At the RPBE//rev-vdW-DF2 level, an adlayer of acac on Al/Cu-terminated θ-CuAl2(101) (1.41 nm² cell, acac: acetylacetonate) (remark: not checked against measurements; the surface itself rearranges) shows a ΔEf per adsorbate at θ = 4.3 nm⁻² (ref. CH4(g), H2O(g), H2(g)) of 6.35 eV.

At the optB88-vdW//rev-vdW-DF2 level, an adlayer of CH3C on Ir(100) (1.19 nm² cell) (remark: the surface itself rearranges; a forced packing, past saturation) shows a mean formation energy per adsorbate at 13.4 per nm², against CH4(g) and H2(g) of 2.61 eV.

According to rev-vdW-DF2, an adlayer of OH on Al-terminated D023-ZrAl3(110) (1.47 nm² cell) (remark: not checked against measurements; the surface itself rearranges; lies above a mixture of thinner and denser layers in rev-vdW-DF2) has a mean formation energy per adsorbate at 8.2 per nm², against H2O(g) and H2(g) of -1.48 eV.

At the RPBE//rev-vdW-DF2 level, NH2* on Si/Ti-terminated Ti5Si3(0001) (periodic surface cell of 1.44 square nanometres) (remark: not checked against measurements; the program warned about an electronic state) shows a mean formation energy per adsorbate at 0.7 per nm², against NH3(g) and H2(g) of -0.96 eV, a mean formation energy per adsorbate at 2.8 per nm², against NH3(g) and H2(g) of -0.77 eV, a mean formation energy per adsorbate at 4.2 per nm², against NH3(g) and H2(g) of -0.59 eV, a mean formation energy per adsorbate at 6.9 per nm², against NH3(g) and H2(g) of -0.29 eV, a mean formation energy per adsorbate at 8.3 per nm², against NH3(g) and H2(g) of -0.17 eV and a mean formation energy per adsorbate at 9.7 per nm², against NH3(g) and H2(g) of -0.04 eV.

At the rev-vdW-DF2 level, an adlayer of TiCp on Si/Ti-terminated C54-TiSi2(131) (axes a < b < c) (1.84 nm² cell) (remark: not checked against measurements) shows an integral formation energy per adsorbate at 0.5 nm⁻², Ti(s)/CH4(g)/H2(g) references of 3.45 eV, an integral formation energy per adsorbate at 1.1 nm⁻², Ti(s)/CH4(g)/H2(g) references of 3.40 eV, an integral formation energy per adsorbate at 1.6 nm⁻², Ti(s)/CH4(g)/H2(g) references of 3.39 eV, an integral formation energy per adsorbate at 2.2 nm⁻², Ti(s)/CH4(g)/H2(g) references of 3.38 eV, an integral formation energy per adsorbate at 2.7 nm⁻², Ti(s)/CH4(g)/H2(g) references of 3.36 eV and an integral formation energy per adsorbate at 3.3 nm⁻², Ti(s)/CH4(g)/H2(g) references of 3.55 eV.

According to optB88-vdW//rev-vdW-DF2, a layer of adsorbed CN on aluminum-terminated NiAl (100) (periodic surface cell of 1.0 square nanometres) (remark: not checked against measurements; the surface itself rearranges; at best metastable in rev-vdW-DF2) has a ΔEf per adsorbate at θ = 10.0 nm⁻² (ref. CH4(g), NH3(g), H2(g)) of 2.16 eV and a ΔEf per adsorbate at θ = 12.1 nm⁻² (ref. CH4(g), NH3(g), H2(g)) of 2.48 eV.